compound  symmetry  system  functional  remark  result
Ba1 Ni2 P2  I4/mmm  +1% biaxial strain in the (001) plane  GGA-PBEsol  -  volume per atom 18 Å^3/atom
Ge1 Sn1  P-3m1  -  GFN1-xTB (tight binding)  -  volume per atom 29 Å^3/atom
RuPtO4  Cmmm  +1% uniaxial strain along [010]  GGA-PBEsol  -  electronic DOS in a window of about ±0.2 eV centered on the Fermi energy 0.615 states/eV per atom; strain energy 1.134 meV atom⁻¹; uniaxial stress (+ tensile, − compressive) 3.821 GPa
K5 Na1 Te3  P-62m  -  GGA-PBE  doubtful  hole effective mass (harmonic mean over directions) 1.308 m₀
As4 Cd1 In4 S1  R3m  +1.5% biaxial strain in the (10-10) plane  GGA-PBEsol  -  computed energy band gap 0.0 eV
Bi2 Cl2 Cu2 N1 Sb1  R3m  at 1.5 GPa  rVV10  -  unit cell dimension a 3.471 Å; lattice parameter c 48.21 Å; calculated density 7.446 g/cm^3; average nearest-neighbor distance 2.508 Å; average of the 3 shortest interatomic distances from the Sb site 2.704 Å
S2 Se6 Sn3 Ti1  P-3m1  -  PBE+D3(BJ)  -  volume per atom 24 Å^3/atom
cubic SrF2  Fm-3m  -  GGA-PBE  -  electron effective mass m* 0.52 m₀
ScBN2  P3m1  -  vdW-DF  -  volume per atom 11 Å^3/atom
Co3 Ru1 Si8  R-3m  at 2 GPa  r²SCAN  -  unit cell dimension a 3.742 Å; lattice parameter c 38.41 Å; calculated density 5.375 g/cm^3; average nearest-neighbor distance 2.283 Å; d_min(Si–first shell) 2.228 Å; maximum distance from Si to its first-shell neighbors 2.680 Å
Al1 B4 Zr1  Pmmm  -1% biaxial strain in the (001) plane  GGA-PBE  -  maximum distance from Zr to its first-shell neighbors 2.478 Å; εzz (z normal to the (001) plane) 0.412 %
SnO (stannous oxide)  F-43m  -  LDA  -  total energy with respect to the P4/nmm structure 536.6 meV atom⁻¹